DFT results

Within r²SCAN+rVV10, a PtSi (100) [Pnma]/SrBi₂O₄ (100) [C2/m] stack is found to have a shortest interfacial contact distance of 1.65 angstrom and an interface dipole potential of 2.48 eV. Within hybrid DFT (HSE06), CdBaAsF (#129) (remark: or more) is found to have a HSE06 hole effective mass along the heaviest direction of 50 m_0. Fm-3m Cs2ZrCl6(110) on I-42d CuInSe2(110) was studied in r²SCAN+rVV10 with HSE06 band edges, where its valence band step from CuInSe₂ to Cs₂ZrCl₆ equals -3.09 eV and its conduction band step from CuInSe₂ to Cs₂ZrCl₆ equals 1.09 eV. Ga₃CuZr₂ (#8) was studied in DFT (r2SCAN), where its bulk modulus K equals 128 GPa. I4/mmm In(110) on Pm-3m TiTc(110), fit 3 was studied in r²SCAN+rVV10, where its work of separation W_sep equals 2.72 J/m², its shortest interfacial contact distance equals 2.73 angstrom and its work function of In minus that of TiTc equals -0.469 eV. Within r²SCAN+rVV10 with HSE06 band edges, Al (111) [Fm-3m] deposited on BeS (100) [F-43m], lattice match 2 (remark: this method failed a lab check: a barrier's change between two metals on one substrate) is found to have an n-type barrier height of 1.97 eV and a p-type barrier height of 2.11 eV. Within r²SCAN+rVV10 with HSE06 band edges, the InGaO₃ (11-20) [P6₃/mmc]/Ba₂CaWO₆ (001) [I4/m] heterojunction is found to have a valence band step from Ba₂CaWO₆ to InGaO₃ of 0.686 eV and a conduction band step from Ba₂CaWO₆ to InGaO₃ of -0.262 eV. Within r²SCAN+rVV10 with HSE06 band edges, the NaYS₂ (0001) [R-3m]/RbDyS₂ (0001) [R-3m] heterojunction (remark: 4f levels left out) is found to have a valence band step from RbDyS₂ to NaYS₂ of -0.232 eV and a conduction band step from RbDyS₂ to NaYS₂ of -0.190 eV. The (01-11) surface of Cu2Al3 (P-3m1) was studied in DFT (r2SCAN), where its vacuum work function equals 4.2 eV. Pm-3m TiTc(110) on Fm-3m MgO(100) was studied in r²SCAN+rVV10 (remark: this method failed a lab check: work of separation), where its work of separation W_sep equals 0.855 J/m². Within r²SCAN+rVV10, Fm-3m RbF(100) on Fm-3m Rb2Se(110) is found to have a work of separation W_sep of 0.271 J/m², a shortest interfacial contact distance of 2.89 angstrom and an interface dipole potential of -0.794 eV. a Ba₂ZrO₄ (001) [I4/mmm]/InAs (110) [F-43m] stack was studied in r²SCAN+rVV10, where its work of separation W_sep equals 0.596 J/m², its shortest interfacial contact distance equals 2.15 angstrom and its interface dipole potential equals -2.58 eV. Within DFT (r2SCAN), the FeCu₃S₄(102) surface (#121) is found to have an E_surf of 0.6 J/m². Within r²SCAN+rVV10, a SrZrO₃ (001) [Pnma]/Mg₂Sn (110) [Fm-3m] stack is found to have a work of separation W_sep of 1.49 J/m², a shortest interfacial contact distance of 1.96 angstrom and an interface dipole potential of -1.38 eV. Within r²SCAN+rVV10, a film of Cu (111) on CaO (001) (remark: this method failed a lab check: a work of adhesion's change between two substrates) is found to have a work of separation W_sep of 0.850 J/m², an effective work of adhesion min(W_sep, 2γ_metal) of 0.845 J/m² and a Young contact angle θY of 123 °. Within r²SCAN+rVV10 with HSE06 band edges, the NaF (100) [Fm-3m]/CaTe (100) [Fm-3m] heterojunction is found to have a valence band step from CaTe to NaF of -5.63 eV and a conduction band step from CaTe to NaF of 1.18 eV.